{"compound": "Ta2Mn", "space_group": "P2_1/m, No. 11", "method": "MACE-MPA-0 (machine-learned potential)", "V/N [Å³/atom]": 15.9}
{"compound": "Mn2CoSn", "space_group": "F-43m", "method": "TM", "V/N [Å³/atom]": 13.9}
{"compound": "CsRb3Se2", "space_group": "P-4m2, No. 115", "method": "r2SCAN+D3(BJ)", "V/N [Å³/atom]": 44.2}
{"compound": "CdZn3Se4", "space_group": "P-4m2, No. 115", "system": "+1.5% equibiaxial strain in (110)", "method": "HSE", "V/N [Å³/atom]": 24.8}
{"compound": "MnHfF6", "space_group": "R-3, No. 148", "method": "r2SCAN+rVV10", "remark": "doubtful: it relaxed to a cell whose proportions differ from the given one's by over 8%", "V/N [Å³/atom]": 14.1}
{"compound": "Na2Fe2OS2", "space_group": "I4/mmm, No. 139", "method": "r²SCAN", "V/N [Å³/atom]": 16.1}
{"compound": "SbInO3", "space_group": "Pna21", "method": "r²SCAN", "V/N [Å³/atom]": 13.8}
{"compound": "Sc3Al2N5", "space_group": "R-3m, No. 166", "system": "+3% equibiaxial strain in (0001)", "method": "GGA-PBEsol", "V/N [Å³/atom]": 10.5}
{"compound": "LaPdCuZn", "space_group": "R3m", "system": "-1.2% biaxial strain in the (11-20) plane", "method": "GGA-PBEsol", "V/N [Å³/atom]": 19.1}
{"compound": "Ti2PdAg", "space_group": "Fm-3m", "method": "HSE", "V/N [Å³/atom]": 16.9}
{"compound": "IrCoGe4", "space_group": "P4/mmm, No. 123", "method": "r²SCAN", "V/N [Å³/atom]": 15.9}
{"compound": "Sn9Si", "space_group": "R3m, No. 160", "method": "PET-OMat-S (machine-learned potential)", "V/N [Å³/atom]": 35.0}
{"compound": "CuAgB2O4", "space_group": "C2, No. 5", "method": "vdW-DF3-opt2", "V/N [Å³/atom]": 11.5}
{"compound": "ZnScZr2", "space_group": "P4mm, No. 99", "method": "MS0", "V/N [Å³/atom]": 21.2}
{"compound": "K2HgBr3Cl", "space_group": "Cm, No. 8", "method": "PET-OMat-S+D3(BJ) (machine-learned potential)", "V/N [Å³/atom]": 32.4}
{"compound": "YIrGa5", "space_group": "P4/mmm", "method": "HSE", "V/N [Å³/atom]": 18.2}
{"compound": "AlB3N4", "space_group": "P-4m2, No. 115", "system": "under uniaxial strain of -1.5% in the [110] direction", "method": "PET-OMat-S (machine-learned potential)", "V/N [Å³/atom]": 6.9}
{"compound": "In4TeSe2S", "space_group": "Cm, No. 8", "method": "optPBE-vdW", "V/N [Å³/atom]": 32.3}
{"compound": "V2MoSi2", "space_group": "P4/mbm, No. 127", "method": "r²SCAN", "V/N [Å³/atom]": 13.4}
{"compound": "Y3ZnNiCuAl3", "space_group": "P-6, No. 174", "method": "optB86b-vdW", "V/N [Å³/atom]": 19.0}
{"compound": "LuAuF6", "space_group": "R-3, No. 148", "method": "GGA-PBEsol", "remark": "doubtful", "V/N [Å³/atom]": 17.8}
{"compound": "Ca2AgMg", "space_group": "Amm2", "method": "SevenNet-l3i5 (machine-learned potential)", "V/N [Å³/atom]": 29.7}
{"compound": "ZnCd3Te4", "space_group": "R3m, No. 160", "method": "rev-vdW-DF2", "V/N [Å³/atom]": 34.4}
{"compound": "TaSnSSe3", "space_group": "P3m1, No. 156", "method": "r2SCAN+D3(BJ)", "V/N [Å³/atom]": 23.4}